We ran DFT-r2SCAN on Ti2VZn (P42/mmc) and found that its modulus of elasticity in shear is 67 GPa and its Young modulus is 170 GPa.